Calculated properties

ZrHgCd (Pnma) was studied in DFT-r2SCAN, where its net magnetization equals 0.00 μB/atom.

Within r2SCAN+rVV10, Mg5N2Te2 (Pbam) is found to have a net magnetization of 0.00 μB/atom.

Within DFT-r2SCAN, TlMg6AlSn8(BO3)16 (R-3) is found to have a net magnetization of 0.00 μB/atom.

LuAuS2 (R-3m) was studied in DFT-HSE06, where its net magnetization equals 0.00 μB/atom.

Mn2Co2PdSb2 (P-4m2) was studied in DFT-r2SCAN, where its net magnetization equals 1.53 μB/atom.

MoO3 (Pnma) was studied in DFT-HSE06, where its net magnetization equals 0.00 μB/atom.

Within DFT-HSE06, Pb15Zr16O45(TeO3) (P1) is found to have a net magnetization of 0.00 μB/atom.

NaAuIn4 (Cmcm) was studied in DFT-r2SCAN, where its net magnetization equals 0.00 μB/atom.

scheelite-type AgReO4 was studied in r2SCAN+rVV10, where its net magnetization equals 0.00 μB/atom.

Within r2SCAN+rVV10, GdSb17As6TeS35 (P1) (remark: the magnetic order is undecided) is found to have a net magnetization of 0.12 μB/atom.

Within DFT-r2SCAN, La3SmNi4 (P3m1) (remark: 4f moments left out) is found to have a net magnetization of 0.00 μB/atom.

Rb32ThTi7O32 (P1) was studied in r2SCANh, where its net magnetization equals 0.00 μB/atom.